DFT results

| crystal | theory | remark | reaction energy E_rxn, non-interacting separate adsorbates [eV] |
|---|---|---|---|
| CH2CCH2* dissociation to CH2CCH* + H* at the (111) surface of molybdenum | r2SCAN+rVV10//rev-vdW-DF2 | not checked against measurements | -0.90 |